DFT results

CaMnF5 (space group C2/c), Mg substituting for Mn, 1 in 4; vdW-DF-cx (remark: not the ground state); total spin magnetic moment of the cell 11 μ_B; largest local magnetic moment (spin contribution) 3.314 μ_B
LaAu2ZnGa (space group I-4m2); OFR2 (remark: doubtful: it includes the strain energy of another functional's geometry); E_form -0.64 eV/atom
Mg3Y2LuIr2Au (space group Amm2, no. 38); r2SCAN; average nearest-neighbor distance around Lu (CN = 11) 3.131 Å
Na3TeH (space group Pm-3m); HISS; calculated largest gap near EF 3.900 eV; calculated HOMO-LUMO gap 3.900 eV
Pd7Ni5, (100)-oriented slab, thickness ≈ 11 Å; r2SCAN; net magnetization 0.56 μB per atom
polar orthorhombic zirconium dioxide, substitutional calcium impurity at the zirconium site (Ca_Zr), 25% Ca-doped; r2SCAN; total spin magnetic moment of the cell 2 μ_B; largest local magnetic moment (spin contribution) 0.638 μ_B
Zr10Si7 (space group P-31m, no. 162), substitutional arsenic impurity at the silicon site (As_Si) (6-fold site), 1 in every 21 substituted; LDA; density of states within about 0.4 eV of the Fermi energy 0.594 states/eV per atom
Cs2PtH4(100) surface (space group P42/mnm, no. 136), 15.2-Å-thick slab; HSE12s (remark: doubtful: it includes the strain energy of another functional's geometry); surface formation energy 0.17 J m-2